We ran HSE06 + SOC on positive charge carriers (holes) in CsGeS5Ta [P-1] and found that its maximum S²σ/τ at 300 K is 9.6 ×10¹⁰ W/(m K² s), its maximum S²σ/τ at 600 K is 17 ×10¹⁰ W/(m K² s) and its maximum S²σ/τ at 900 K is 22 ×10¹⁰ W/(m K² s).

We ran r²SCAN+U on Mo2O12Y5 [Pmn2_1] and found that its constant-volume specific heat (Cv, 298 K) is 0.447 kJ/(kg K).

We ran r2SCAN meta-GGA on NASICON NaO12P3Zr2 (at 300 K) and found that its cutoff frequency for 50% of the phonon heat transport in 100 nm grains is 75 1/cm and its cutoff frequency for 90% of the phonon heat transport in 100 nm grains is 263 1/cm.

We ran r²SCAN + SOC on electrons as charge carriers in Ag2GeSTe2 [Cmc2_1] (remark: The undoped crystal's own electrons and holes change the coefficient by 10 μV/K or more up to 10¹⁹ per cm³ at 600 K and up to 10²⁰ at 900 K, and the second set's often at heavier doping and lower temperature too. Those values hang on the gap, and on giving electrons and holes the same relaxation time. r2SCAN usually makes a gap too narrow. HSE06 gives these bands a gap of 0.62 eV) and found that its S (300 K, doping 1e+18 cm⁻³) is -226 μV/K, its S (300 K, doping 1e+19 cm⁻³) is -89 μV/K, its S (300 K, doping 1e+20 cm⁻³) is -89 μV/K and its S (300 K, doping 1e+21 cm⁻³) is -49 μV/K.

We ran HSE06 + SOC on positive charge carriers (holes) in AsSe3Si [R-3] and found that its S (300 K, doping 1e+18 cm⁻³) is 504 μV/K, its S (300 K, doping 1e+19 cm⁻³) is 306 μV/K, its S (300 K, doping 1e+20 cm⁻³) is 119 μV/K and its S (300 K, doping 1e+21 cm⁻³) is 25 μV/K.

When the Sr 3d photoelectron line of palmierite-type O8Sr3V2 (reference: strontium, in space group 225) is calculated with r2SCAN meta-GGA, the EB referred to the valence-band maximum (VBM) is 131.22 eV, the core-level ΔEb is -2.98 eV, the core-level binding energy shift due to initial-state effects is -4.84 eV and the relaxation contribution to the binding energy shift is 1.85 eV.

We ran r2SCAN meta-GGA on YPtSb [F-43m] and found that its elastic modulus c11 is 178 GPa, its elastic modulus c12 is 72.9 GPa and its elastic modulus c44 is 53.2 GPa.

When C2TaTi [P4/mmm] is calculated with PBEsol + SOC, the superconducting energy gap is 0.30 meV, the superconducting gap spread is 52 %, the London length λL is 39 nm, the coherence length ξ is 340 nm, the phonon-enhanced Sommerfeld coefficient is 4.1 mJ/(K² mol of formula units) and the density of states at the Fermi level for both spins is 0.29 per eV per atom.

We ran HSE06 hybrid DFT on defect chalcopyrite Ga2HgSe4 and found that its electronic contribution to the dielectric constant is 7.14, its n is 2.67, its birefringence is 0.048, its below-gap reflectance is 0.207 and its electronic part of the polarisability (αel) is 28.6 Å³ per formula unit.

When electrons in Sr3AlSb3 [Cmce] is calculated with r²SCAN + SOC (remark: The undoped crystal's own electrons and holes change the coefficient by 10 μV/K or more up to 10¹⁹ per cm³ at 900 K, and the second set's often at heavier doping and lower temperature too. Those values hang on the gap, and on giving electrons and holes the same relaxation time. r2SCAN usually makes a gap too narrow. HSE06 gives these bands a gap of 0.83 eV), the peak relaxation-time-normalized power factor at 300 K with S at least 100 μV K⁻¹ in absolute value is 2.7 ×10¹⁰ W/(m K² s) and the peak relaxation-time-normalized power factor at 600 K with S at least 100 μV K⁻¹ in absolute value is 14 ×10¹⁰ W/(m K² s).

We ran r2SCAN meta-GGA on Cr3Si [Pm-3n] (remark: without LO-TO splitting) and found that its maximum zone-center phonon frequency (no LO-TO splitting) is 415 1/cm.

We ran r2SCAN meta-GGA on α-Ge3N4 (at 600 K) and found that its κ_lat is 20 W/m·K, its lattice contribution to thermal conductivity in the isotopically pure limit is 21 W/m·K, its κph with boundary scattering for 100 nm grains is 9.6 W/m·K, its lattice contribution to the thermal diffusivity is 6.9 mm²/s, its CV is 2.92 MJ/(m³ K) and its anharmonic phonon linewidth as a percentage of phonon frequency (weighted by heat capacity) is 0.54.